Simulation summary

[PBE+rVV10L] ordered In0.5Ga0.5Se0.75Te0.25 (P3m1, No. 156), Te_i^0 defect, 32-atom supercell, referenced to the pure elements (remark: doubtful: it includes the strain energy of another functional's geometry): defect formation enthalpy ΔHf = 2.3 eV
[r²SCAN] ordered K0.5Na0.5HS (Pm, No. 6), Vac_H^0 defect (site 2 of 2), 36-atom supercell, referenced to the pure elements (remark: doubtful: it includes the strain energy of another functional's geometry): defect formation enthalpy ΔHf = 1.6 eV
[PBE] NaLiNb2O6 (R3), neutral Li vacancy, 40-atom cell, from the pure elements: defect formation enthalpy ΔHf = 4.8 eV
[MACE-MPA-0 (machine-learned potential)] HfSiO4 (I4_1/amd, No. 141), Vac_O^0 defect, 36-atom supercell, referenced to the pure elements: defect formation enthalpy ΔHf = 5.9 eV
[PBEsol] ordered Zr0.5Ti0.5N (P4/mmm, No. 123), Zr_Ti^0 defect, biaxially strained by +1.5% in the (001) plane, supercell of 32 atoms, pure-element chemical potentials: defect formation enthalpy ΔHf = -0.4 eV
[PBE] LiAgTaNbO6 (C2, No. 5), Li_i^0 defect, 30-atom supercell, referenced to the pure elements: defect formation enthalpy ΔHf = -0.7 eV
[PBE] ordered In0.5Al0.5As0.5Sb0.5 (R3m, No. 160), In_Al^0 defect, 28-atom supercell, referenced to the pure elements: defect formation enthalpy ΔHf = 0.1 eV
[PBE+D3(BJ)] Hf3ZrSe6Te2 (Pm), neutral Se vacancy (site 5 of 6), 24-atom cell, from the pure elements: defect formation enthalpy ΔHf = 3.9 eV
[PET-OMAD-S (machine-learned potential)] ordered Ge0.3Si0.7 (P1, No. 1), Si_i^0 defect, 30-site supercell, μ_Ge at the Ge-rich limit: defect formation enthalpy ΔHf = 3.3 eV
[PBEsol] tetragonal PbTiO3 (P4mm), neutral O vacancy (2-fold site), under +0.5% of biaxial strain in the (001) plane, 30-atom cell, from the pure elements (remark: doubtful: it includes the strain energy of another functional's geometry): defect formation enthalpy ΔHf = 4.9 eV
[PET-MAD-S 1.6 (machine-learned potential)] RuRhCoAl3 (Amm2, No. 38), Vac_Al^0 defect (next to 6 Al, 2 Co, 2 Rh and 4 Ru), 24-atom supercell, referenced to the pure elements: defect formation enthalpy ΔHf = 4.2 eV
[MS2] Li4GeSiS6 (Cm), neutral S vacancy (site 3 of 4), 36-atom cell, from the pure elements (remark: doubtful: it includes the strain energy of another functional's geometry): defect formation enthalpy ΔHf = 3.0 eV
[SevenNet-l3i5 (machine-learned potential)] NbP2 (C2/m, No. 12), B_i^0 defect, 36-site supercell, μ_P at the P-rich limit: defect formation enthalpy ΔHf = 0.8 eV
[PET-OMat-S (machine-learned potential)] In2SeS (Pmn21), neutral Se-on-In antisite (next to 1 In and 3 S), 32-atom cell, from the pure elements (remark: doubtful: it relaxed to a cell whose proportions differ from the given one's by over 8%): defect formation enthalpy ΔHf = 2.3 eV
[rev-vdW-DF2] NbWSTe3 (P3m1, No. 156), W_Te^0 defect (site 1 of 3), 24-atom supercell, referenced to the pure elements: defect formation enthalpy ΔHf = 3.0 eV
[MACE-MPA-0 (machine-learned potential)] Nb2S3Se (P3m1), neutral S vacancy (site 4 of 6), 36-atom cell, from the pure elements (remark: doubtful: it includes the strain energy of another functional's geometry): defect formation enthalpy ΔHf = 2.3 eV
[PBEsol] cubic ZnS, Vac_S^0 defect, 32-site supercell, μ_Zn at the Zn-rich limit: defect formation enthalpy ΔHf = 2.1 eV
[SevenNet-0 (machine-learned potential)] ordered W0.5Mo0.5Se0.5Te1.5 (P3m1, No. 156), Mo_Te^0 defect (site 2 of 3), 24-atom supercell, referenced to the pure elements (remark: doubtful: it includes the strain energy of another functional's geometry): defect formation enthalpy ΔHf = 2.2 eV
[PBEsol] LiSr4Mg (I422, No. 97), Sr_Mg^0 defect, 24-atom supercell, referenced to the pure elements: defect formation enthalpy ΔHf = 0.7 eV
[PBE] Al3GaO6 (R3), neutral O vacancy (site 1 of 2), 40-atom cell, from the pure elements: defect formation enthalpy ΔHf = 5.3 eV
[r²SCAN] KBe2BO3F2 (R32, No. 155), Vac_K^0 defect, 36-atom supercell, referenced to the pure elements: defect formation enthalpy ΔHf = 7.1 eV
[rev-vdW-DF2] MoSeTe (P6_3mc, No. 186), Vac_Mo^0 defect, 24-atom supercell, referenced to the pure elements: defect formation enthalpy ΔHf = 3.7 eV
[PBE] ZrSSe (Imma, No. 74), Vac_S^0 defect, 24-atom supercell, referenced to the pure elements: defect formation enthalpy ΔHf = 2.8 eV
[r²SCAN] ordered HgS0.5Se0.5 (P-4m2, No. 115), Vac_S^0 defect, 32-atom supercell, referenced to the pure elements: defect formation enthalpy ΔHf = 1.2 eV
[PBEsol] InGa3N4 (P3m1), neutral Ga vacancy (site 3 of 3), 32-atom cell, from the pure elements: defect formation enthalpy ΔHf = 7.0 eV
[MACE-MPA-0 (machine-learned potential)] rock-salt InN (Fm-3m), neutral N vacancy, 32-atom cell, N-rich: defect formation enthalpy ΔHf = 0.9 eV
[PET-OMat-S (machine-learned potential)] Al4SbAs3 (P-42m), neutral Al vacancy, under +1.5% of biaxial strain in the (001) plane, 64-atom cell, from the pure elements: defect formation enthalpy ΔHf = 3.1 eV
[SevenNet-l3i5+D3(BJ) (machine-learned potential)] Zn6SSe4Te (P3m1, No. 156), Zn_i^0 defect, 36-atom supercell, referenced to the pure elements: defect formation enthalpy ΔHf = 1.2 eV
[rVV10] NbWS3Se (P1), neutral Nb-on-W antisite (next to 3 S and 3 Se), 24-atom cell, from the pure elements: defect formation enthalpy ΔHf = -0.8 eV
[PET-OMat-S+D3(BJ) (machine-learned potential)] TiO2-II (Pbcn), neutral Li interstitial, 24-atom cell, Ti-rich: defect formation enthalpy ΔHf = -1.5 eV
[PBE] ordered Cd0.5Hg0.5Te (P3m1, No. 156), Vac_Te^0 defect (next to 1 Cd and 3 Hg), 36-atom supercell, referenced to the pure elements: defect formation enthalpy ΔHf = 2.0 eV
[MACE-MPA-0 (machine-learned potential)] MoSiC2 (P6_3mc, No. 186), Vac_C^0 defect (next to 3 Mo and 1 Si), 32-atom supercell, referenced to the pure elements: defect formation enthalpy ΔHf = 0.4 eV